Calculated properties

Compound & Space group & Case & Theory & Remark & Result \\
\hline
wurtzite AlN & P63mc & Hf on Al's site next to interstitial H, charge -1, spin 1/2, about C1 symmetry, nucleus: Al with 4 N at 1.88 to 1.95 Å, 3.01 Å from the atom with the most spin & HSE06 hybrid DFT & - & ²⁷Al quadrupolar coupling constant -2.64 MHz; EFG asymmetry (V$_{xx}$ − V$_{yy}$)/V$_{zz}$ 0.25; net spin within the atom's Voronoi cell 0.140 electrons; local s-channel spin population (PAW-sphere projection) 0.001 electrons; l = 1 component of the spin population in the atom's PAW sphere 0.017 electrons; d contribution to the site's PAW-sphere spin magnetisation 0.016 electrons \\
sapphire (alumina) & - & $\mathrm{Nb_{Al}}$, charge 0, spin 1, about C3 symmetry, nucleus: Al with 6 O at 1.84 to 1.98 Å, 3.57 Å from the atom with the most spin, mean of 3 alike & HSE06 hybrid DFT & the sign means little, as η is near 1 & ²⁷Al quadrupolar coupling constant 2.40 MHz; EFG asymmetry (V$_{xx}$ − V$_{yy}$)/V$_{zz}$ 0.97 \\
baddeleyite-type hafnium oxide & - & $\mathrm{Al_{Hf}}$-$\mathrm{Cu_{i}}$ pair, charge +1, spin 1/2, about C1 symmetry, nucleus: Al with 5 O at 1.79 to 2.13 Å and 1 Cu at 2.49 Å, part of the defect, 2.49 Å from the atom with the most spin & PBEsol on HSE06 geometries & - & ²⁷Al quadrupolar coupling constant 6.24 MHz; net spin within the atom's Voronoi cell -0.003 electrons \\